Computed values

Compound & Case & Theory & Remark & Core-level Rh 3d5/2 binding energy (from the Fermi level, calibrated to one measured line) [eV] & Core-level Rh 3d5/2 binding-energy shift (relative to the substrate's own line) [eV] \\
\hline
bare Rh(111) & surface Rh atom (bonded to 9 Rh, and to Al of the adsorbate; level with the adsorbate-free surface's top heavy atom) beside intact adsorbed AlMe3, coverage 1.01 per nm² & PBEsol ΔSCF on r2SCAN+rVV10 geometries & its lab check passed, but had no case like this & 306.78 & -0.43 \\